{"compound": "tetragonal Sn4SeTe3", "space_group": "P4/mmm", "system": "under biaxial strain of -3% in the (001) plane", "method": "DFT (PBEsol)", "half-trace of the in-plane stress tensor (compression negative) [GPa]": -5.243}
{"compound": "orthorhombic FeNiB2", "space_group": "Pmn21", "system": "ε_biax = +2% in the (001) plane, all other strains zero", "method": "DFT (PBEsol)", "half-trace of the in-plane stress tensor (compression negative) [GPa]": 12.56}
{"compound": "orthorhombic InAlAsSb", "space_group": "Pmm2", "system": "ε_biax = +3% in the (100) plane, all other strains zero", "method": "DFT (PBE)", "half-trace of the in-plane stress tensor (compression negative) [GPa]": 2.990}
{"compound": "tetragonal Hf3NbO8", "space_group": "P-4m2", "system": "under biaxial strain of -2% in the (001) plane", "method": "DFT (PBE)", "half-trace of the in-plane stress tensor (compression negative) [GPa]": -11.74}